Computed values

1. cubic GaPdIrHf (space group F4̄3m, cubic): DFT (r2SCAN) interband ε_2 at 3 eV 12, interband ε_2 at 5 eV 14
2. orthorhombic Ni₂SeS (space group Cmm2, orthorhombic): DFT (r2SCAN) interband ε_2 at 0.5 eV 52, interband ε_2 at 0.75 eV 32, interband ε_2 at 1 eV 26, interband ε_2 at 1.25 eV 19, interband ε_2 at 1.5 eV 14, interband ε_2 at 2 eV 6.6
3. orthorhombic Au₂Rb₂TeSe (space group Amm2, orthorhombic): r²SCAN+rVV10 shifted to the HSE06 gap calculated offset of the absorption onset above the band gap 0.56 eV, optical absorption edge at 10 μm⁻¹ (direct transitions only) 3.44 eV, optical absorption coefficient for vertical transitions at a wavelength of 589 nm 0.00 per μm, theoretical maximum power conversion efficiency of a 0.5 μm thick solar cell from direct absorption 3.8 %
4. tetragonal Ag₂Cu₂La (space group I4/mmm, tetragonal): DFT (r2SCAN) mean atomic volume 19.3 Å³ per atom
5. cubic GaMnCu₂ (space group Fm3̄m, cubic): DFT (r2SCAN) magnetization 0.88 T, Fermi-level spin polarization -10 %
6. monoclinic CrZnBi₂O₆ (space group Cm, monoclinic): hybrid DFT (HSE06) calculated lowest direct bandgap 2.36 eV, calculated band-gap energy (incl. SOC) 2.31 eV
7. SbTeSe3 (space group P21/m): r²SCAN+rVV10 dip position in the reflection spectrum 540 nm, minimum reflectance of the dip 41 %
8. hexagonal Pb₃Zr₅Te (space group P6₃/mcm, hexagonal): DFT (r2SCAN) mean atomic volume 23.3 Å³ per atom
9. hexagonal Al₆ThY (space group P6̄m2, hexagonal): DFT (r2SCAN) formation energy -0.45 eV/atom
10. monoclinic C₉H₈O (space group P2₁/c, monoclinic): r²SCAN + SOC spin splitting of the valence band 0.00 meV, α (VB spin splitting) 0.00 eV Å, conduction-electron spin splitting 0.00 meV, spin-splitting coefficient α_CB 0.00 eV Å
11. triclinic GaCu₂Ba₂F₁₂ (space group P1̄, triclinic): DFT (r2SCAN) separation of the two highest valence bands in the VBM spin channel 1.16 eV
12. cubic InAg₆Sr₁₂ (space group Im3̄, cubic): DFT (r2SCAN) mean atomic volume 37.4 Å³ per atom